DFT results

compound & space group & case & method & configurational energy (C2/m ordering taken as zero) [meV/atom] \\
\hline
tetragonal In1 N2 Sc1 & P4/mmm, tetragonal & - & PET-MAD-S 1.6 (machine-learned potential) & 12.88 \\
triclinic Ca1 Na2 O4 Zr1 & P$\bar{1}$, triclinic & - & DFT (PBEsol) & -11.44 \\
orthorhombic In1 Sn1 & Imma, orthorhombic & - & MACE-MPA-0 (machine-learned potential) & -0.004 \\
monoclinic Pb2 S1 Se1 & C2/m, monoclinic & - & DFT (LDA) & -2.125 \\
triclinic aluminum tantalate & P$\bar{1}$, triclinic & P$\bar{1}$ atomic arrangement with 53% mixed pairs & DFT (PBE) & 47.59 \\